Computed values

At the HSE06+D3(BJ) level, ZrSn₂S₄Se₂ (space group P3m1, no. 156) (-3% uniaxial strain along [11-20]) shows a calculated minimum direct band gap of 1.490 eV, an energy relative to the unstrained structure of 8.731 meV atom⁻¹ and an applied uniaxial stress (σ > 0 for tension) of -4.265 GPa.